crystal; symmetry; functional; result
ordered SnSb0.5As0.5; R-3m; r2SCAN meta-GGA; "crystal density 6.85 g/cc; energy above the convex hull of competing phases 57 meV/atom; cohesive energy of the solid 2.98 eV per atom; density of states at the Fermi energy 0.33 per eV per atom"
Sc4GeS3; I4/mmm; r2SCAN meta-GGA; atomic volume 19 Å³ per atom